Simulation summary

When NbMoSe2Te2 (P-6m2) is calculated with DFT-PBEsol, the average DOS within approximately ±0.4 eV of the Fermi level is 0.617 states/eV per atom.
When TiRhCu2 (P4/mmm, No. 123) is calculated with DFT-r2SCAN, the length of lattice vector a is 3.620 Å and the cell length c is 3.998 Å.
We ran optB86b-vdW on a 2D sheet of VSn2S6 (R-3, No. 148) (1 ML) (remark: doubtful) and found that its E_vac − EF is 6.30 eV.
When a neutral Sr antisite on the Ba site (Sr_Ba) (12-fold site) in 6H-Ba3SrTa2O9 (30 atoms per supercell) is calculated with DFT (LDA), the calculated largest spacing between adjacent energy levels near the Fermi level is 3.861 eV and the calculated E_LUMO − E_HOMO is 3.861 eV.
When Ag4Cu (I4/m, No. 87) is calculated with DFT-r2SCAN, the formation energy from the elements is 0.08 eV/atom.
When a Zn atom occupying a Ga lattice site (Zn_Ga) in Sr3Ga2As4 (C2/m, No. 12) (on 1 of 6 sublattice sites) is calculated with SG4, the substitution energy E_sub is 0.19 eV.
When W2S3Te (P2/m) is calculated with DFT (LDA), the directional harmonic mean hole mass ⟨1/mh*⟩⁻¹ is 0.936 m_0.
When a Sc atom occupying a Zn lattice site (Sc_Zn) in wurtzite ZnO (on 1 of 18 sublattice sites) is calculated with DFT-PBEsol, the optical reflectance for 589 nm light is 9.047 %, the index of refraction at 589 nm is 1.857, the extinction coefficient at 589 nm is 0.061, the index of refraction at 193 nm is 2.037 and the extinction coefficient at 193 nm is 0.787.